Simulation summary

Crystal; Symmetry; System; Functional; Remark; Result
Cl_O defect in a-In-Ga-Zn-O with a cation ratio of In:Ga:Zn = 1:3:2; -; O site originally coordinated by two Ga (1.82, 1.88 Å) and one Zn (1.94 Å), Fermi level at the CBM, referenced to ½Cl2 and ½O2; DD-PBE0; "a learned potential made the glass; not checked against measurements; one site in one model"; formation energy (charge +1) 2.78 eV
Si2H6 adsorbed on the Mo(111) surface; -; -; detailed balance with unit sticking on RPBE//rev-vdW-DF2; "the same calculation in rev-vdW-DF2 missed its lab check on binding energies; some starts fell apart, so it may be short-lived"; "log10 of the desorption rate constant in s⁻¹ (200 °C) 5.6; log10 of the desorption rate constant in s⁻¹ (300 °C) 7.6; log10 of the desorption rate constant in s⁻¹ (400 °C) 8.9"
the reaction Mo(NH)Br* + H* → Mo(NH)* + HBr* on Mo/N-terminated β-Mo2N(001); -; -; rev-vdW-DF2; "this method puts whole depositions too far uphill; the program warned about an electronic state"; reaction energy (each species adsorbed separately) 2.84 eV
α-Al2O3; -; v_Al–Cl_O pair, charge -1, spin 1/2, about C1 symmetry, nucleus: Cl with 3 Al at 2.18 to 2.37 Å, part of the defect, 2.63 Å from the atom with the most spin; DD-PBE0 on HSE06 geometries; -; "quadrupole coupling eQVzz/h of ³⁵Cl 14.4 MHz; net spin on the atom (in its Voronoi cell) 0.052 electrons"
pristine Pt(111); -; "reaction [C6H15O3Si]* + MoO2Cl2 → Cl* + [C6H15O3Si]MoO2Cl* at a full inhibitor layer of trimethoxy(propyl)silane (bound by Si(nPr)(OMe)3 → SiC6H15O3* + ½ H2; 1.8 per nm²), 1.67 nm² supercell, gas pressure 10 Pa"; transition-state theory on r2SCAN+rVV10; "not checked against measurements; from a constrained structure, not a true saddle; the product can fall back, so it assumes a further step that takes 1 s; the top may be a constrained point on the way into the layer; with estimated vibrations"; "log10 of the net rate per site in s⁻¹, ignoring competing reactions (250 °C) -2.4; log10 of the net rate per site in s⁻¹, ignoring competing reactions (400 °C) -4.8; log10 of the net rate per site in s⁻¹, ignoring competing reactions (550 °C) -6.2"
gaseous MnMe(CO)⁻; -; quartet, anion of: carbonyl(methyl)manganese; ωB97X-D3(BJ); -; "zero-point energy 1.091 eV; lowest harmonic wavenumber 79 cm-1; highest harmonic wavenumber 3048 cm-1"
monoclinic hafnium zirconium oxide HfZrO4; #7; La_Zr center, polar orthorhombic phase, Hf and Zr in alternate (001) planes, charge +1, spin 1, about C1 symmetry, nucleus: Zr with 7 O at 2.02 to 2.28 Å, 6.76 Å from the atom with the most spin; r2SCAN on HSE06 geometries; "a lower, rearranged state exists; the defect's images may have set the spin's place; the isotropic part lacks core polarization; in a test radical the isotropic part was over 25% off the all-electron value"; axial ⁹¹Zr hyperfine coupling b (A∥ = a + 2b) -0.42 MHz
electron ionization of gaseous NBr with loss of a neutral bromine atom to leave N⁺ + 2e⁻; -; -; r2SCAN-D4//ωB97X-D3(BJ); not checked against measurements; thermochemical threshold energy at 0 K 17.22 eV